DFT results

We ran r2SCAN's bands fitted to HSE06's (with spin-orbit coupling) on Au3AsS3 (space group R3c, No. 161) (temperature: 600, bands: hse06, carriers: electrons, doping: 19) and found that its band gap of the bands used, in HSE06 with spin-orbit coupling is 2.16 eV. When Cu3BO3 (space group R-3c) (temperature: 600, bands: hse06, carriers: holes, doping: 19) is calculated with r2SCAN's bands fitted to HSE06's (with spin-orbit coupling), the band gap of the bands used, in HSE06 with spin-orbit coupling is 1.89 eV. We ran r2SCAN's bands fitted to HSE06's (with spin-orbit coupling) on Rb2GaAlSn4 (space group P21, No. 4) and found that its band gap of the bands used, in HSE06 with spin-orbit coupling is 0.76 eV. When Mo2Te3Se (space group P63/mmc, No. 194) (temperature: 900, bands: hse06, carriers: electrons, doping: 19) is calculated with r2SCAN's bands fitted to HSE06's (with spin-orbit coupling), the band gap of the bands used, in HSE06 with spin-orbit coupling is 1.16 eV. When NaCu3TiSe4 (space group P-43m, No. 215) (temperature: 900, bands: hse06, carriers: electrons, doping: 19) is calculated with r2SCAN's bands fitted to HSE06's (with spin-orbit coupling), the band gap of the bands used, in HSE06 with spin-orbit coupling is 2.37 eV. We ran r2SCAN's bands fitted to HSE06's (with spin-orbit coupling) on LiZr2Rh2CuSn2 (space group R3m, No. 160) (temperature: 600, bands: hse06, carriers: holes, doping: 19) and found that its band gap of the bands used, in HSE06 with spin-orbit coupling is 0.69 eV. We ran r2SCAN's bands fitted to HSE06's (with spin-orbit coupling) on KInSiTe4 (space group I222, No. 23) (temperature: 900, bands: hse06, carriers: electrons, doping: 19) and found that its band gap of the bands used, in HSE06 with spin-orbit coupling is 1.48 eV. When PbCu2O2 (space group C2/c, No. 15) (temperature: 600, bands: hse06, carriers: holes, doping: 19) is calculated with r2SCAN's bands fitted to HSE06's (with spin-orbit coupling), the band gap of the bands used, in HSE06 with spin-orbit coupling is 1.57 eV. We ran r2SCAN's bands fitted to HSE06's (with spin-orbit coupling) on CdSb2I2 (space group R-3m, No. 166) (temperature: 900, bands: hse06, carriers: electrons, doping: 19) and found that its band gap of the bands used, in HSE06 with spin-orbit coupling is 1.07 eV. We ran r2SCAN's bands fitted to HSE06's (with spin-orbit coupling) on ZnAl2SnAs4 (space group I-4, No. 82) (temperature: 300, bands: hse06, carriers: electrons, doping: 19) and found that its band gap of the bands used, in HSE06 with spin-orbit coupling is 1.43 eV. When TlCuO (space group I-4m2, No. 119) (temperature: 600, bands: hse06, carriers: holes, doping: 19) is calculated with r2SCAN's bands fitted to HSE06's (with spin-orbit coupling), the band gap of the bands used, in HSE06 with spin-orbit coupling is 1.38 eV. We ran r2SCAN's bands fitted to HSE06's (with spin-orbit coupling) on CsAlSb4 (space group Pnma, No. 62) (temperature: 600, bands: hse06, carriers: electrons, doping: 19) and found that its band gap of the bands used, in HSE06 with spin-orbit coupling is 0.82 eV.